AlAs0.25Sb0.75/In0.25Al0.75As0.4375Sb0.5625 on InP(001) | HSE06 with spin–orbit coupling | conduction band offset E$_c$(In$_{0.25}$Al$_{0.75}$As$_{0.4375}$Sb$_{0.5625}$) − E$_c$(AlAs$_{0.25}$Sb$_{0.75}$): 0.0774 eV | valence band offset E$_v$(AlAs$_{0.25}$Sb$_{0.75}$) − E$_v$(In$_{0.25}$Al$_{0.75}$As$_{0.4375}$Sb$_{0.5625}$): 0.0103 eV | theoretical E$_g$(AlAs$_{0.25}$Sb$_{0.75}$): 1.26 eV | theoretical E$_g$(In$_{0.25}$Al$_{0.75}$As$_{0.4375}$Sb$_{0.5625}$): 1.35 eV